DFT results

At the PBEsol on HSE06 geometries level, a Sc–Be defect pair (Sc_{Al}–Be_{Al}) in w-AlN (charge 0, spin 1/2, about C1 symmetry, nucleus: Be with 3 N at 1.68 to 1.74 Å, part of the defect, 2.6 Å from the atom with the most spin) shows an isotropic ⁹Be hyperfine coupling a of -0.97 MHz, an axial ⁹Be hyperfine coupling b (A∥ = a + 2b) of -0.38 MHz, a quadrupole coupling eQVzz/h of ⁹Be of 1.90 MHz and a net spin on the atom (in its Voronoi cell) of 0.007 electrons.